DFT results

compound; space group; method; result
Mn3Sb8; C2/c; r²SCAN; "D_calc 6.52 g/cm^3; E_hull (compound itself excluded from the hull) 64 meV atom⁻¹; E_coh per atom 2.80 eV/atom; DOS at EF 0.26 per eV per atom"
Bi2Ge2S5; R-3m; r²SCAN+rVV10; "D_calc 5.30 g/cm^3; E_hull (compound itself excluded from the hull) 138 meV atom⁻¹; E_coh per atom 3.42 eV/atom"